Calculated properties

half-Heusler LaPtBi / DFT-PBE / net magnetic moment: 0.00 μB/atom
Cs₂NaAlCl₆ [Fm-3m, No. 225] / r2SCAN+rVV10 / hole self-trapping energy: 0.71 eV / depth of the self-trapped hole's level: 2.25 eV
Ti₅Rh₄Bi₂ [I4/mmm, No. 139] / r2SCAN+rVV10 / net magnetic moment: 0.00 μB/atom
Na3TaI2F6 [P-3] / r2SCAN+rVV10 / formation energy: -2.79 eV/atom
HO–Si(NH)–NH–Si–SH surface dimer (strain ε = −1%) / DFT-PBE / strain and crowding energy: 0.90 eV per dimer
LaNiAl(10-10) slab [P-62m, No. 189], spin-paired calculation / DFT-r2SCAN / work function: 2.43 eV
RaIr₂ [P6/mmm, No. 191] / DFT-PBE / volume: 27.3 Å³/atom
LAU-type AlPO₄ (380 K, 3 bar) / PBE-D3(BJ) / energy above the quartz form: 11.3 kJ/mol per T